DFT results

Q: What does optB88-vdW give for AgZnSH in R-3m (same cell size and shape as NaZnSH)?
A: The calculated band gap is 1.63 eV.